Simulation summary

Crystal	Space group	experiment	Method	Result
AgCuSe	P212121	AgCuSe (eucairite): density = 7.91 g/cm³ (X-ray density from cell)	r²SCAN	calculated density 7.78 g cm⁻³; energy relative to competing phases 50 meV atom⁻¹; E_coh per atom 3.20 eV per atom
Cs3VO(CO3)(O2)2	Cm	-	r²SCAN	magnetic moment per atom 0.0 μ_B/atom
monoclinic La3SbTe3	C2, No. 5	-	HSE06	theoretical E_g^dir 0.98 eV
cubic MgHfF6	Fm-3m, No. 225	-	r²SCAN0	magnetic moment per atom 0.0 μ_B/atom